{"compound": "Ni3Bi2", "space_group": "Ibam", "method": "r²SCAN", "interband imaginary permittivity ε″ at 3 eV": 11, "interband imaginary permittivity ε″ at 5 eV": 7.1}
{"compound": "Yb2O2Se", "space_group": "P-3m1", "method": "r²SCAN", "interband imaginary permittivity ε″ at 3 eV": 0.50, "interband imaginary permittivity ε″ at 5 eV": 2.6}
{"compound": "RhGaAl", "space_group": "I4mm", "method": "r²SCAN", "interband imaginary permittivity ε″ at 0.5 eV": 0.00, "interband imaginary permittivity ε″ at 0.75 eV": 0.03, "interband imaginary permittivity ε″ at 1 eV": 0.63, "interband imaginary permittivity ε″ at 1.25 eV": 6.0, "interband imaginary permittivity ε″ at 1.5 eV": 12, "interband imaginary permittivity ε″ at 2 eV": 12}
{"compound": "HfPd7P2", "space_group": "I4/mmm", "method": "r²SCAN", "interband imaginary permittivity ε″ at 0.5 eV": 28, "interband imaginary permittivity ε″ at 0.75 eV": 16, "interband imaginary permittivity ε″ at 1 eV": 17, "interband imaginary permittivity ε″ at 1.25 eV": 14, "interband imaginary permittivity ε″ at 1.5 eV": 24, "interband imaginary permittivity ε″ at 2 eV": 26}
{"compound": "Er3Pd8Sb4", "space_group": "Fm-3m", "method": "r²SCAN", "interband imaginary permittivity ε″ at 3 eV": 11, "interband imaginary permittivity ε″ at 5 eV": 6.6}
{"compound": "BaIn3Al", "space_group": "I4mm", "method": "r²SCAN", "interband imaginary permittivity ε″ at 3 eV": 14, "interband imaginary permittivity ε″ at 5 eV": 3.9}
{"compound": "DyAl3", "space_group": "Pm-3m", "method": "r²SCAN", "interband imaginary permittivity ε″ at 0.5 eV": 3.5, "interband imaginary permittivity ε″ at 0.75 eV": 6.4, "interband imaginary permittivity ε″ at 1 eV": 12, "interband imaginary permittivity ε″ at 1.25 eV": 15, "interband imaginary permittivity ε″ at 1.5 eV": 16, "interband imaginary permittivity ε″ at 2 eV": 34}
{"compound": "GdScSi", "space_group": "I4/mmm", "method": "r²SCAN", "interband imaginary permittivity ε″ at 0.5 eV": 18, "interband imaginary permittivity ε″ at 0.75 eV": 17, "interband imaginary permittivity ε″ at 1 eV": 16, "interband imaginary permittivity ε″ at 1.25 eV": 15, "interband imaginary permittivity ε″ at 1.5 eV": 18, "interband imaginary permittivity ε″ at 2 eV": 20}